r2SCAN predicts that PtPdSi (F-43m) has a bulk modulus of 202 GPa.